First-principles data

According to rev-vdW-DF2, tellurium substituting for selenium (TeSe) in MoS2Se2Ta in P-6m2, No. 187 (substituted fraction x = 1/8) (remark: doubtful) has a N(E) within ~0.4 eV of E_F of 0.418 states/eV per atom.
At the r2SCAN+SOC level, Ti2TaVSi4 in Pmm2 shows a N(E) within ~0.4 eV of E_F of 0.520 states/eV per atom.
According to DFT (r2SCAN), L10 AuPd (remark: doubtful) has a N(E) within ~0.4 eV of E_F of 0.634 states/eV per atom.
At the DFT (r2SCAN) level, a neutral manganese monovacancy (VMn) in CsCl-type MnNi (calculated in a cell of 32 atoms) shows a N(E) within ~0.4 eV of E_F of 0.337 states/eV per atom, a degree of spin polarisation around E_F of -7.96 %, a total spin magnetic moment of the cell of 71.8 μ_B and a maximum site-projected spin moment of 3.834 μ_B.
At the DFT (PBEsol) level, a neutral strontium monovacancy (VSr) in Ag2Sr in Imma, No. 74 (calculated in a cell of 24 atoms) (remark: doubtful: the average over energy may be far from the value at the Fermi level itself, and can even change the other way) shows a N(E) within ~0.4 eV of E_F of 0.345 states/eV per atom.
At the optB88-vdW level, neutral carbon in an interstitial position (C_i) in orthorhombic PtSi in Pnma, No. 62 (calculated in a cell of 32 atoms) shows a N(E) within ~0.4 eV of E_F of 0.265 states/eV per atom.
According to r2SCAN+SOC, MnP-type PtGe in Pnma has a N(E) within ~0.4 eV of E_F of 0.253 states/eV per atom.
At the DFT (PBEsol) level, Ge4Si4TiZr3 in C222, No. 21 shows a N(E) within ~0.4 eV of E_F of 0.340 states/eV per atom and an excess enthalpy over a mechanical mixture of F222 TiGeSi and F222 ZrGeSi of 14.20 meV atom⁻¹.
At the revPBE level, a neutral selenium monovacancy (VSe) (next to 3 W) in Se2TaTe2W in P3m1, No. 156 (calculated in a cell of 24 atoms) (remark: doubtful: the cells may differ in a second way, such as a distortion that only some of them made, so their differences needn't come from the stated change) shows a N(E) within ~0.4 eV of E_F of 0.474 states/eV per atom.
According to revPBE, δ-MoN in P63mc has a N(E) within ~0.4 eV of E_F of 0.406 states/eV per atom.
At the DFT (LDA) level, NbMoAl10 in R-3 shows a N(E) within ~0.4 eV of E_F of 0.220 states/eV per atom.
According to r2SCAN+D3(BJ), Mo3S8Ta in P-6m2, No. 187 has a N(E) within ~0.4 eV of E_F of 0.177 states/eV per atom.